double perovskite La2ZnPtO6, (010) facet, 11.4 Å film; HISS (remark: doubtful: it includes the strain energy of another functional's geometry); surface energy 1.54 J/m2
Sc4TaP5 in Immm; PBEsol; calculated band gap 0.00 eV
FrLi2P in Pmmn; PET-MAD-S 1.6 (machine-learned potential); formation energy -0.63 eV/atom
Mg3CdZn2Te6 in P1; HSE06; lattice constant a 4.497 Å; lattice constant b 9.027 Å; lattice constant c 10.10 Å
Ag2TeS in Cmc21, neutral vacant Ag site (Va_Ag) (next to 2 S), 32-atom cell, from the pure elements; PET-OMAD-S (machine-learned potential); formation energy 0.19 eV
ZrPd3Ge2 in Pmc21, substitutional Na impurity at the Zr site (Na_Zr), 1 in 4; HSE06; substitution energy 1.71 eV
HfV2Ga4 in I4/mmm, (101) facet, 8.0 Å film; vdW-DF3-opt1 (remark: doubtful: it includes the strain energy of another functional's geometry); surface energy 1.74 J/m2
HfPt4Se10 in P-3m1, neutral Hf-on-Pt antisite (site 1 of 2), 45-atom cell, from the pure elements; r²SCAN+D3(BJ); formation energy -2.46 eV
tetragonal CaWO4, (101) facet, 14.2 Å film; PBEsol; surface energy 0.62 J/m2
Ti3In in Pm-3n, substitutional Cd impurity at the In site (Cd_In), 1 in 8; r²SCAN+SOC; density of states within about 0.4 eV of the Fermi level 1.296 states/eV per atom
Ga2SnTe in I-42d, (110) facet, 6.5 Å film; HISS+SOC; calculated smallest direct gap 0.705 eV
YBiV2O8 in I-4m2, (100) facet, 10.8 Å film; HSE06; ionization potential 8.05 eV